First-principles data

tetragonal P42/nmc Hf0.5Zr0.5O2 with Gd substituting 12.5% of the cation sites and charge-compensating vacancies on 3.12% of the O sites, Hf14Zr14Gd4O62 SQS supercell, one configuration, matched to the polar phase's (001) plane at -2% biaxial strain, own lowest-energy orientation by LDA (remark: not checked against measurements; the tetragonal cell is distorted, and is tetragonal only on average; nearer to cubic than to tetragonal) -> ε_∞ (mean) 5.26
monoclinic HfO2, space group P21/c, with Ge substituted on 18.8% of the cation sublattice, no applied stress, one SQS realization with cell contents Hf26Ge6O64 by PBEsol (remark: not checked against measurements) -> ε_∞ (mean) 4.91
monoclinic (P21/c) HfO2 with Ce on 6.25% of the cation sites, the dopants successively filling adjacent cation planes perpendicular to the polar phase's b axis, supercell of Hf30Ce2O64, σ_ij = 0 for all components by HSE06 (remark: not checked against measurements) -> ε_∞ (mean) 4.33
layer-doped t-ZrO2 (P42/nmc, Sr cation fraction 6.25%, adjacent cation planes parallel to the polar phase's ac plane filled in succession, charge compensated by vacancies on 3.12% of the O sublattice), supercell of Zr30Sr2O62, σ_ij = 0 for all components by r²SCAN+rVV10 (remark: not checked against measurements) -> ε_∞ (mean) 4.98